Simulation summary

Na5Hf2F13 in No. 12, Nb_Hf | r2SCAN with HSE06 band edges | E(1+/0) - E_VBM 5.50 eV | E_CBM - E(1+/0) 3.52 eV | E_CBM - E(0/1−) 1.90 eV
chromium diselenide in No. 164 | r2SCAN + spin-orbit coupling | orbital moment per Cr atom (M ∥ c) -0.013 μB | orbital moment per Se atom (M ∥ c) 0.005 μB | m_L(Cr) with spins along the a direction -0.009 μB | m_L(Se) with spins along the a direction 0.007 μB
CuAuSn in No. 139 | r2SCAN | absolute value of the nuclear quadrupole coupling constant of gold 96.9 MHz | highest ν_NQR(Au) 48.5 MHz
YMo2SbO9 in C2/c | r2SCAN | polaron mass for electrons 6.6 m_0
Cu3TaTe4(100) on top of BaSnO3(100) | r2SCAN+rVV10 | ideal work of separation (W_sep) 0.72 J m-2 | interface dipole -0.27 eV
BaF4 in No. 11 | r2SCAN shifted to the HSE06 gap | refractive index at 589 nm 2.26 | Abbe coefficient 4.5
VZnSn4 in No. 124 | r2SCAN (remark: The state that began with all its spins parallel has lost its moments, and lies 40 meV per spin above this order in r2SCAN, which is far less than parallel spins do in the model. So its spins don't follow the model, and none of these values can be relied on) | Néel temperature 790 K
Y2Ir4AlSn3 in No. 115 | r2SCAN | universal anisotropy 3.0
C10H14N2O3 in No. 2 | r2SCAN+rVV10 shifted to the HSE06 gap | Abbe coefficient 5.4
witherite (barium carbonate) in No. 62, V_C (q = 0), C-rich | r2SCAN | unrelaxed E_form 10.19 eV
C19H10AuClF4NPS in No. 2 | r2SCAN+rVV10 | N quadrupolar asymmetry parameter η_Q 0.09 | electric field gradient (EFG) V_zz at gold nuclei -61.9 ×10²¹ V/m² | Au quadrupolar asymmetry parameter η_Q 0.06
SrIr3Sn2 in P6/mmm | r2SCAN | electric field gradient (EFG) V_zz at iridium nuclei 8.10 ×10²¹ V/m² | Ir quadrupolar asymmetry parameter η_Q 0.07
Tl3CoCl6 in No. 36 | r2SCAN | Curie–Weiss temperature 40 K
Fe2Pd9Au in P4/mmm | r2SCAN + spin-orbit coupling | orbital moment per Fe atom (M ∥ c) 0.064 μB | m_L(Fe) with spins along the a direction 0.064 μB
rhombohedral lanthanum aluminum oxide in No. 167, Ca_La–N_O | HSE06 | E(4+/3+) - E_VBM 0.58 eV | E_CBM - E(4+/3+) 4.88 eV | E(3+/2+) - E_VBM 1.40 eV | E_CBM - E(3+/2+) 4.06 eV | E(1−/2−) - E_VBM 2.18 eV | E_CBM - E(1−/2−) 3.28 eV
cesium hexafluoroiridate(IV) in No. 164 | r2SCAN | Ir-projected spin moment magnitude from a calculation with spin-orbit coupling 0.05 μB
glassy AsSbS (atomic ratio As:Sb:S = 9:18:73) | a learned potential (remark: the network and its density may be an artifact of the potential) | mean coordination number ⟨r⟩ 2.292
Y4C7 in No. 14, p-type transport | r2SCAN + spin-orbit coupling (remark: The undoped crystal's own electrons and holes change the coefficient by 10 μV/K or more up to 10¹⁹ per cm³ at 900 K, and the second set's often at heavier doping and lower temperature too. Those values hang on the gap, and on giving electrons and holes the same relaxation time. r2SCAN usually makes a gap too narrow. HSE06 gives these bands a gap of 1.19 eV) | peak thermoelectric power factor per relaxation time at room temperature for a thermopower magnitude of 100 μV/K or more 7.0 ×10¹⁰ W/(m K² s)
Y3Au4Ge4 in Immm, 197Au Mössbauer spectrum | r2SCAN | Au quadrupole splitting -1.04 mm/s | electric field gradient (EFG) V_zz at gold nuclei -8.77 ×10²¹ V/m² | Au quadrupolar asymmetry parameter η_Q 0.87
CrFeGe in P-3m1 | r2SCAN + spin-orbit coupling | orbital moment per Fe atom (M ∥ c) 0.026 μB | m_L(Fe) with spins along the a direction 0.037 μB
La4Fe3IrSi4 in No. 115, iridium-193 Mössbauer spectra | r2SCAN | Ir quadrupole splitting 0.32 mm/s | electric field gradient (EFG) V_zz at iridium nuclei 1.92 ×10²¹ V/m² | Ir quadrupolar asymmetry parameter η_Q 0.77
LaScGe in No. 139, V_La (q = 0), La-rich | r2SCAN (remark: ends as Sc on La's site beside a vacancy of Sc) | formation enthalpy 2.22 eV
RbNiVS3 in No. 11 | r2SCAN | mean spins by Hirshfeld partitioning (V) 1.50 μB
BaAuPuS3 in No. 63 | r2SCAN shifted to the HSE06 gap | static refractive index n(0) 2.52 | electronic dielectric constant 6.34 | refractive index at 589 nm 2.82 | long-wavelength birefringence 0.133 | Δn at 589 nm 0.290 | direct absorption onset at α = 1 μm⁻¹ 2.17 eV
Ti8Mo2Fe in No. 12 | r2SCAN + spin-orbit coupling | magnetic anisotropy energy density 0.056 MJ/m³ | magnetocrystalline energy 0.021 meV per magnetic atom | μ₀H_K 0.65 T | dimensionless magnetic hardness (κ) 1.24 | upper bound on (BH)_max 9 kJ/m³
Zr5Fe2Pt in No. 140 | r2SCAN | electric field gradient (EFG) V_zz at platinum nuclei 3.82 ×10²¹ V/m² | Pt quadrupolar asymmetry parameter η_Q 0.00
VMnAlC in No. 164 | r2SCAN | universal anisotropy 0.06
Sc6SiBi2 in P-62m | r2SCAN | universal anisotropy 0.11
Cr2FeIr in No. 47 | r2SCAN + spin-orbit coupling | magnetic anisotropy energy density 12.4 MJ/m³ | magnetocrystalline energy 1.4 meV per magnetic atom | μ₀H_K 46 T | dimensionless magnetic hardness (κ) 5.77 | upper bound on (BH)_max 93 kJ/m³
Sc2MgPt2 in No. 127 | r2SCAN | electric field gradient (EFG) V_zz at platinum nuclei 12.9 ×10²¹ V/m² | Pt quadrupolar asymmetry parameter η_Q 0.31
CaPd2Au3 in No. 191 | r2SCAN | electric field gradient (EFG) V_zz at gold nuclei 22.8 ×10²¹ V/m² | Au quadrupolar asymmetry parameter η_Q 0.99 | absolute value of the nuclear quadrupole coupling constant of gold 302 MHz | highest ν_NQR(Au) 174 MHz
Ti2NbAu in No. 123 | r2SCAN | electric field gradient (EFG) V_zz at gold nuclei -29.5 ×10²¹ V/m² | Au quadrupolar asymmetry parameter η_Q 0.00 | absolute value of the nuclear quadrupole coupling constant of gold 390 MHz | highest ν_NQR(Au) 195 MHz